Within r2SCAN+rVV10, C6H6N2O2S (P2_1/c) is found to have a number of electrons in occupied 2p states per N atom of 3.6, a centroid of the occupied N 2p PDOS (E_VBM = 0) of -4.18 eV, a number of electrons in occupied 3p states per S atom of 3.9 and a centroid of the occupied S 3p PDOS (E_VBM = 0) of -2.54 eV.

Within r2SCAN+U+rVV10, RbMnInCl4 (P2_1/m) is found to have a number of electrons in occupied 4p states per Rb atom of 6.0, a centroid of the occupied Rb 4p PDOS (E_VBM = 0) of -9.83 eV, a number of electrons in occupied 3d states per Mn atom of 5.2, a centroid of the occupied Mn 3d PDOS (E_VBM = 0) of -3.05 eV, a number of electrons in occupied 5s states per In atom of 1.9 and a centroid of the occupied In 5s PDOS (E_VBM = 0) of -2.11 eV.

Co5Pt (Cm) was studied in r2SCAN, where its number of electrons in occupied 3d states per Co atom equals 7.7, its centroid of the occupied Co 3d PDOS (EF = 0) equals -2.74 eV, its number of electrons in occupied 5d states per Pt atom equals 9.0 and its centroid of the occupied Pt 5d PDOS (EF = 0) equals -4.36 eV.

Within r2SCAN, SrCdZnO3 (P21/m) is found to have a number of electrons in occupied 4d states per Cd atom of 9.9, a centroid of the occupied Cd 4d PDOS (E_VBM = 0) of -6.95 eV, a number of electrons in occupied 3d states per Zn atom of 9.9, a centroid of the occupied Zn 3d PDOS (E_VBM = 0) of -4.98 eV, a number of electrons in occupied 2p states per O atom of 5.3 and a centroid of the occupied O 2p PDOS (E_VBM = 0) of -2.00 eV.

Within r2SCAN, Ti2NiPt (Pmmn) is found to have a number of electrons in occupied 3d states per Ti atom of 2.9, a centroid of the occupied Ti 3d PDOS (EF = 0) of -2.20 eV, a number of electrons in occupied 3d states per Ni atom of 8.8, a centroid of the occupied Ni 3d PDOS (EF = 0) of -2.35 eV, a number of electrons in occupied 5d states per Pt atom of 8.9 and a centroid of the occupied Pt 5d PDOS (EF = 0) of -4.56 eV.

Within r2SCAN, CsUVO6 (P21/c) is found to have a number of electrons in occupied 5p states per Cs atom of 6.0, a centroid of the occupied Cs 5p PDOS (E_VBM = 0) of -5.80 eV, a number of electrons in occupied 6d states per U atom of 1.6, a centroid of the occupied U 6d PDOS (E_VBM = 0) of -3.19 eV, a number of electrons in occupied 5f states per U atom of 2.6 and a centroid of the occupied U 5f PDOS (E_VBM = 0) of -1.64 eV.

Within r2SCAN+U, SrAg2PuCl8 (P-1) is found to have a number of electrons in occupied 4d states per Ag atom of 9.9, a centroid of the occupied Ag 4d PDOS (E_VBM = 0) of -1.74 eV, a number of electrons in occupied 6d states per Pu atom of 2.1, a number of electrons in occupied 5f states per Pu atom of 4.9, a centroid of the occupied Pu 5f PDOS (E_VBM = 0) of -2.47 eV and a number of electrons in occupied 3p states per Cl atom of 5.5.

Within r2SCAN, CoRh2Pt5 (Fmmm) is found to have a number of electrons in occupied 3d states per Co atom of 7.5, a centroid of the occupied Co 3d PDOS (EF = 0) of -2.70 eV, a number of electrons in occupied 4d states per Rh atom of 8.2, a centroid of the occupied Rh 4d PDOS (EF = 0) of -2.74 eV, a number of electrons in occupied 5d states per Pt atom of 8.9 and a centroid of the occupied Pt 5d PDOS (EF = 0) of -3.65 eV.